DFT results

* copper (Cu) (space group #225), B-N interstitial pair, 108-site supercell, 1.44 Å apart, sharing 2 host neighbours, B beside 6 Cu, N beside 6 Cu: RPBE on rescaled r2SCAN geometries (remark: not checked against measurements; the lone B has another site of nearly the same energy) binding energy of the complex (positive if association is favoured) 0.377 eV
* AlMe2Cl adsorbed on GaN(0001), with OH on three in four of the top Ga atoms and H2O on the rest, coverage 0.95 per nm², intact: RPBE-D3//r2SCAN+rVV10 (remark: not checked against measurements; the slab has an unscreened polarization field; the surface is metastable, as it has a lower form) E(adsorbate/surface) − E(surface) − ½E([AlMe2Cl]2) -0.76 eV
* Si(100)-(2×1):H with H–Si–Si–H dimers, C atom (in C5H13AlO; bonded to H, O and 2 C) of reacted AlMe2(OiPr) (inserted into a surface Si-Si bond), coverage 0.85 per nm²: r2SCAN ΔSCF on r2SCAN+rVV10 geometries (remark: not checked against measurements; other products may be lower; less sure, as electrons probably drifted into a level that the hole pulls down) C 1s CLS (zero at C attached to H, O and 2 C in gas-phase Me2AlOiPr) -0.08 eV, final-state (screening) part of the C 1s shift (relative to C bonded to H, O and 2 C in gaseous AlMe2(OiPr)) -1.58 eV
* IGZO (InGaZnO4) (space group #10), indium vacancy (V_In), Ga and Zn ordered in rows, charge 0, spin 1/2, on the In site with 6 O at a mean 2.19 Å, about C1 symmetry, nucleus: In with 6 O at 2.08 to 2.41 Å, 2.41 Å from the atom with the most spin: r2SCAN on HSE06 geometries (remark: the state is in doubt) ¹¹⁵In nuclear quadrupole coupling constant 216 MHz, integrated spin magnetization in the atom's Voronoi volume -0.002 electrons
* the gas-phase silylation RhCl3 + SiH4 → Rh(SiH3)Cl2 + HCl: r2SCAN-D4//ωB97X-D3(BJ) (remark: not checked against measurements; DFT didn't confirm the whole path; a ground state's spin is unsure; part of the path wasn't followed, so the barrier may be higher) transition-state enthalpy at 298 K (relative to the separated reactants, triplet path) -69.4 kJ/mol
* m-HfO2 (001) slab in vacuum (P21/c, 6 cation layers), with 2 HF taken up on each face per 26 Å² cell: r2SCAN+rVV10 (remark: not checked against measurements; sensitive to the arrangement of H) mean bond length of F bound to 1 cation (at the face with the lower vacuum level) 1.98 Å, mean Bader charge of F bound to 1 cation (at the face with the lower vacuum level) -0.74 e, avg. F bond length (F CN = 2, lower-E_vac side) 2.08 angstrom, Bader charge averaged over F sites bound to 2 cations on the face of lower vacuum level -0.77 e, avg. O bond length (O CN = 3, lower-E_vac side) 2.09 angstrom, Bader charge averaged over O sites bound to 3 cations on the face of lower vacuum level -1.30 e
* product complex of the gas-phase ligand exchange Ti(CH3CH(CH3)O)4 + AlH3 → TiH(CH3CH(CH3)O)3 + AlH2(CH3CH(CH3)O), singlet: PW6B95-D3(BJ)//ωB97X-D3(BJ) (remark: not checked against measurements) ΔH(298 K) relative to separated reactants -171.1 kJ mol⁻¹
* gas-phase dissociation AlCl2(SMe) → AlCl2 + SMe: B2GP-PLYP-D3(BJ)//ωB97X-D3(BJ) (remark: not checked against measurements) bond dissociation energy D_0 3.74 eV
* the gas-phase dissociative ionization e⁻ + CH2=C=O → CHCO⁺ + H + 2 e⁻, parent molecule: ketene: B2GP-PLYP-D3(BJ)//ωB97X-D3(BJ) (remark: this method's mean absolute error is over its lab check's limit) thermochemical reaction threshold ΔE(0 K) 14.34 eV
* cobalt (Co) (space group #194), (0001) cleavage through a layer of substitutional Al on Co sites, 4.78 Al per nm² or 1 per 4 primitive cells of the plane, neutral cell, cut between atomic planes 1.98 Å apart: r2SCAN+rVV10 on rescaled PBEsol geometries (remark: the same calculation in PBEsol missed its lab check) change in relaxed cleavage energy per aluminum atom (energy of segregation from the crystal to the cleaved surface, negative means embrittlement) -0.66 eV, relative change in relaxed W_sep vs. the pure crystal -9.9 %
* molybdenum (Mo) (space group #229), randomly distributed P_Mo substitutional defects, 3.0 per 100 lattice sites: PBEsol typical nearest-neighbour P–P separation 5.23 angstrom, typical dNN(P→Mo) 2.66 angstrom, typical nearest-neighbour Mo–Mo separation 2.69 angstrom
* clean CoSi2(111) with the surface stacking sequence Si/Co/Si, surface Si atom (bonded to 3 Co and Si, and to N of the adsorbate; level with the adsorbate-free surface's top heavy atom; one of 2 alike) beside intact adsorbed SiMe2(NMe2)2, coverage 0.91 per nm²: PBEsol ΔSCF on r2SCAN+rVV10 geometries (remark: its lab check passed, but had no case like this) Si 2p3/2 binding energy (referenced to the Fermi level, calibrated to one measured line) 99.54 eV, Si 2p3/2 chemical shift referenced to the substrate's own Si 2p3/2 line -0.03 eV
* α-cristobalite SiO2(101) slab terminated with F at an areal density of 4.9 nm⁻², etch step (*O)2SiF2 + HCl(g) → (*O)SiClF2 + *OH (HCl breaking the Si-O back bond; once the site has reacted with 1 HF), 1.63 nm² cell: HSE06-D3(BJ)//r2SCAN+rVV10 with a CCSD(T) cluster correction (remark: not checked against measurements) E_ads of the reactant (negative if bound) -0.18 eV, E(product) − E(separated reactants) 0.49 eV
* monoclinic (P21/c) Hf0.5Zr0.5O2 with Er on 6.25% of the cation sites and compensating vacancies on 1.56% of the O sites, clamped to the polar phase's (001) plane at 0% biaxial strain, in its own lowest orientation, one quasi-random Hf15Zr15Er2O63 cell: PBEsol (remark: not checked against measurements) shortest pseudocubic lattice parameter 5.049 angstrom, intermediate pseudocubic lattice constant 5.252 angstrom, longest pseudocubic lattice constant 5.299 angstrom
* isolated system of one neutral technetium atom and one neutral bismuth atom, lowest electronic state found, relative to the separate atoms: scalar-relativistic MP2 (remark: not checked against measurements) interatomic potential at 0.5 Å 4058.6 eV, interatomic potential at 0.6 Å 2260.0 eV, interatomic potential at 0.7 Å 1314.7 eV, interatomic potential at 0.8 Å 780.4 eV, interatomic potential at 0.9 Å 480.1 eV, interatomic potential at 1 Å 306.7 eV
* hexagonal lanthanum oxide, aluminum-for-lanthanum substitution (Al_La), charge -1, spin 1/2, about Cs symmetry, nucleus: La with 7 O at 2.34 to 2.88 Å, 3.74 Å from the atom with the most spin: HSE06 (remark: hardly checked against measurements for such a metal; the cell is far too small for this state; the orbital term is left out, and may be large; the isotropic part lacks core polarization) smallest-magnitude principal value of the ¹³⁹La hyperfine tensor 24.2 MHz, lanthanum-139 principal hyperfine constant A2 (second largest in magnitude) 28.1 MHz, lanthanum-139 principal hyperfine constant Azz (largest in magnitude) 42.0 MHz